Simulation summary

crystal, symmetry, theory, distance to the next valence band [eV]
C9H9N5O3, "Cc, #9", r2SCAN+rVV10, 0.00